Computed values

Sn$_{3}$AsO$_{4}$F$_{3}$ (R3, no. 146)
functional: DFT-PBEsol
m$_{e}$*: 0.99 mₑ

V2Mn3Al (P4/mmm)
functional: PET-OMat-S (machine-learned potential)
G$_{VRH}$: 97.09 GPa
polycrystalline Young's modulus (Hill): 238.3 GPa
second-order elastic constant C$_{11}$: 288.4 GPa
second-order elastic constant C$_{12}$: 64.80 GPa
second-order elastic constant C$_{13}$: 75.69 GPa
second-order elastic constant C$_{33}$: 301.2 GPa